Calculations on CuGa2AsS2 (I-4m2) (+2% uniaxial strain along [100]) with DFT-HSE06 yield a theoretical band gap of 1.01 eV. With vdW-DF3-opt2, we obtain for Au2HgSiTe4 (I-42m, no. 121) a theoretical band gap of 0.00 eV.